At the RPBE on r2SCAN+rVV10 geometries level, a shorted metal-ferroelectric-metal structure of Pca2_1 Hf₀.₅Zr₀.₅O₂(001) with Mo(110) as top and bottom electrodes (8 cation planes thick, ordered alloy, bcc Mo strained to fit the film, abrupt single-domain model, polarization counted from cubic fluorite, with Sc in place of all the outermost cations and 1/2 O removed for each outermost cation at its top interface, polarized toward the top interface) (remark: not checked against measurements; the film became distorted at an interface) shows a through-thickness electric field in the film (positive along P, negative against it) of -3.5 MV/cm.

At the LDA on r2SCAN+rVV10 geometries level, a shorted capacitor of polar (Pca21) Hf0.5Zr0.5O2 (001) between Ti-ended TiN(111) electrodes (8 cation planes thick, ordered alloy, rock-salt TiN strained to fit the film, single domain, polarization counted from cubic fluorite, with Al in place of all the outermost cations and 1/2 O removed for each outermost cation at its top interface, polarized toward the top interface) (remark: not checked against measurements; an interface reacted) shows a through-thickness electric field in the film (positive along P, negative against it) of -1.6 MV/cm.

According to r2SCAN+rVV10, a shorted metal-ferroelectric-metal structure of Pca2_1 Hf₀.₅Zr₀.₅O₂(001) with W(110) as top and bottom electrodes (8 cation planes thick, ordered alloy, bcc W strained to fit the film, abrupt single-domain model, polarization counted from cubic fluorite, with Mo in place of all the outermost cations and 1 O added for each outermost cation at its top interface, polarized toward the top interface) (remark: not checked against measurements) has a through-thickness electric field in the film (positive along P, negative against it) of 3.7 MV/cm.

At the TASK on r2SCAN+rVV10 geometries level, a wurtzite Al₀.₆₇Sc₀.₃₃N(0001) thin-film capacitor with its top and bottom Mo(110) electrodes shorted together (8 cation planes thick, ordered alloy with zigzag chains of the rarer cation, bcc Mo strained to fit the film, abrupt single-domain model, with Hf in place of all the outermost cations at its top interface, polarized away from the top interface) (remark: not checked against measurements) shows a through-thickness electric field in the film (positive along P, negative against it) of 3.2 MV/cm.